| compound | symmetry | functional | bulk modulus [GPa] |
|---|---|---|---|
| Al1 F18 P3 | R32 | r²SCAN+rVV10 | 13 |
| Cs2MgTe2 | P42/mcm | r²SCAN+rVV10 | 16 |
| BaZr(BO3)2 | P21/m | r2SCAN meta-GGA | 93 |
| Be4 Ir1 Lu1 | F-43m | r2SCAN meta-GGA | 157 |
| Nb2AsP | Pmn21 | r2SCAN meta-GGA | 152 |
| Ge1 Pa2 Te1 | R-3m | r²SCAN+rVV10 | 103 |
| Cu2 La1 O4 | C2/c | r2SCAN meta-GGA | 158 |
| Hf1 Pt6 Y1 | R-3m | r2SCAN meta-GGA | 213 |
| ordered Hf0.5Zr0.5Se | Pmmn | r²SCAN+rVV10 | 125 |
| Cd1 Pb1 Sr2 | Fm-3m | r2SCAN meta-GGA | 31 |
| Cs1 In1 Po2 | I4/mcm | r²SCAN+rVV10 | 18 |
| Cu2MoO5 | P21/c | r²SCAN+U | 52 |
| In1 Ti2 | P63/mmc | DFT (PBEsol) | 116 |
| Bi1 Cs4 Cu6 F22 Sb1 | P1 | r²SCAN+U | 37 |
| Au1 Tl1 Zr1 | F-43m | r2SCAN meta-GGA | 114 |
| SrCr2O4 | Pnma | r²SCAN+U | 183 |